Simulation summary

According to r2SCAN+D3(BJ)-ATM, tetragonal Ti8Pt (space group I4/mmm) (on the lattice of Hf8Pt) has a density of states within about 0.2 eV of the Fermi level of 2.112 states/eV per atom.
According to HSE12s, monoclinic NiAgCu2 (space group P2/m) (+2% biaxial strain in the (100) plane) has a density of states within about 0.2 eV of the Fermi level of 0.270 states/eV per atom and a mean Fermi velocity of 9.475 10⁵ m/s.
According to BEEF-vdW, orthorhombic InNi4 (space group Immm) (on the lattice of PtNi4) has a density of states within about 0.2 eV of the Fermi level of 1.254 states/eV per atom, a spin polarisation near the Fermi level of -52.34 % and a largest spin moment on one atom of 0.377 μB.
At the DFT (PBEsol) level, rhombohedral V5C3P2 (space group R-3m) (on the lattice of Ti5C3P2) shows a density of states within about 0.2 eV of the Fermi level of 0.735 states/eV per atom.
At the AM05+SOC level, cubic TiCu2Ga (space group Fm-3m) shows a density of states within about 0.2 eV of the Fermi level of 0.415 states/eV per atom.
According to DFT (PBEsol), hexagonal ZrNbGa4 (space group P6/mmm) has a density of states within about 0.2 eV of the Fermi level of 0.895 states/eV per atom.
According to rev-vdW-DF2, monoclinic Pd2Cu2Sn (space group C2/m) (+2% biaxial strain in the (001) plane) has a density of states within about 0.2 eV of the Fermi level of 0.397 states/eV per atom.
At the optPBE-vdW level, hexagonal Hf2Se (space group P6_3/mmc) shows a density of states within about 0.2 eV of the Fermi level of 0.375 states/eV per atom.